Simulation summary

r2SCAN+rVV10 predicts that a free-standing (100) film of 4 cation layers cut from polar orthorhombic (Pca21) HfO2 (polar axis c, in-plane lattice relaxed, with areas as cut, bare) (remark: not checked against measurements; the film left that phase as it relaxed, and what it became depends on the search) has a lower principal in-plane strain from the bulk's lattice (positive if tensile) of -6.87 %, a higher principal in-plane strain from the bulk's lattice (positive if tensile) of 8.14 % and an energy gained by relaxing the in-plane lattice of 204.4 meV per cation.
r2SCAN+rVV10 predicts that a free-standing ZrO₂ slab (parent phase: polar orthorhombic Pca21, orientation: (001), cation layers: 2) (polar axis c, in-plane lattice relaxed, with areas as cut, bare, faces named by its polarization as cut) (remark: not checked against measurements; the film left that phase as it relaxed, and what it became depends on the search) has a lower principal in-plane strain from the bulk's lattice (positive if tensile) of -10.15 %, a higher principal in-plane strain from the bulk's lattice (positive if tensile) of 8.11 % and an energy gained by relaxing the in-plane lattice of 479.9 meV per cation.
r2SCAN+rVV10 gives a free-standing (001) film of 2 cation layers cut from polar orthorhombic (Pca21) Hf0.5Zr0.5O2 (polar axis c, Hf and Zr in alternate planes, in-plane lattice relaxed, with areas as cut, bare, faces named by its polarization as cut) (remark: not checked against measurements; the film left that phase as it relaxed, and what it became depends on the search) a lower principal in-plane strain from the bulk's lattice (positive if tensile) of -10.33 %, a higher principal in-plane strain from the bulk's lattice (positive if tensile) of 8.21 % and an energy gained by relaxing the in-plane lattice of 498.5 meV per cation.